{"formula": "chromium phosphide CrP", "sg": "Pnma", "xc": "DFT (r2SCAN)", "avg. Bader vol. (Cr) [Å^3]": 9.9, "avg. Bader vol. (P) [Å^3]": 18.0}
{"formula": "Rb2AgYF6", "sg": "P21/c", "xc": "DFT (r2SCAN)", "avg. Bader vol. (Rb) [Å^3]": 26.1, "avg. Bader vol. (Ag) [Å^3]": 19.8, "avg. Bader vol. (Y) [Å^3]": 12.2, "avg. Bader vol. (F) [Å^3]": 16.8}
{"formula": "C₁₃H₁₄N₂O₆S", "sg": "P1̄", "xc": "r2SCAN+rVV10", "avg. Bader vol. (C) [Å^3]": 9.7, "avg. Bader vol. (H) [Å^3]": 4.2, "avg. Bader vol. (O) [Å^3]": 16.6, "avg. Bader vol. (N) [Å^3]": 12.9, "avg. Bader vol. (S) [Å^3]": 5.1}
{"formula": "sodium chromium neptunium sulfide Na₃CrNp₂S₆", "sg": "C2/m", "xc": "DFT (r2SCAN)", "avg. Bader vol. (Na) [Å^3]": 9.4, "avg. Bader vol. (Cr) [Å^3]": 10.9, "avg. Bader vol. (Np) [Å^3]": 20.5, "avg. Bader vol. (S) [Å^3]": 31.0}
{"formula": "La₂MgRh₃Ga₄ intermetallic", "sg": "P4̄m2", "xc": "DFT (r2SCAN)", "avg. Bader vol. (La) [Å^3]": 21.9, "avg. Bader vol. (Mg) [Å^3]": 6.5, "avg. Bader vol. (Rh) [Å^3]": 23.7, "avg. Bader vol. (Ga) [Å^3]": 18.6}
{"formula": "TlFeBr4", "sg": "I41/amd", "xc": "r2SCAN+U+rVV10", "avg. Bader vol. (Tl) [Å^3]": 30.2, "avg. Bader vol. (Fe) [Å^3]": 12.6, "avg. Bader vol. (Br) [Å^3]": 41.0}
{"formula": "La₂AuGa intermetallic", "sg": "P2₁/m", "xc": "DFT (r2SCAN)", "avg. Bader vol. (La) [Å^3]": 25.3, "avg. Bader vol. (Au) [Å^3]": 32.2, "avg. Bader vol. (Ga) [Å^3]": 29.8}
{"formula": "strontium magnesium tungsten nitride Sr₂MgWN₄", "sg": "Pmmn", "xc": "DFT (r2SCAN)", "avg. Bader vol. (Sr) [Å^3]": 18.0, "avg. Bader vol. (Mg) [Å^3]": 5.7, "avg. Bader vol. (W) [Å^3]": 12.7, "avg. Bader vol. (N) [Å^3]": 18.9}